baddeleyite-type hafnium(IV) oxide, N at an interstitial site complexed with Ti on the Hf site (N_i–Ti_Hf), M_tot = 1 μ_B at q = 0, M_tot = 0 μ_B at q = -1 | HSE (remark: one charge is never the lowest (negative U); the host also self-traps holes; such energies were too low in their lab check) | vertical photoluminescence energy for hole capture at charge -1: 1.08 eV | Franck-Condon photoionization energy for hole release from charge 0: 4.12 eV